Simulation summary

Task: estimate the r2SCAN+rVV10 result for the neutral point defect Cu_Ni in TiNi2Cu (P4/mmm) (32 atoms per supercell, pure elements as reference).
Answer: formation energy 0.60 eV